Simulation summary

## Zn2CuPt (Pmmn, orthorhombic)
r2SCAN results
bare intraband plasma frequency ħω_p: 7.39 eV
minimum Drude plasma frequency over polarization directions: 6.08 eV
lowest volume plasmon energy Ep: 12.22 eV
−Re(ε)/Im(ε) at a wavelength of 633 nm: 1.6
total solar absorptance of an opaque surface: 25 %
daylight transmittance of a 10 nm film: 40 %

## CuRuI6 (C2/m), 99Ru Mössbauer spectrum
r2SCAN+rVV10 results
Ru isomer shift relative to Ru metal: -0.65 mm/s
quadrupolar coupling constant at the Ru nucleus: 0.66 mm/s
Vzz at the Ru nucleus: 8.49 ×10²¹ V/m²
asymmetry parameter η of the Ru EFG tensor: 0.10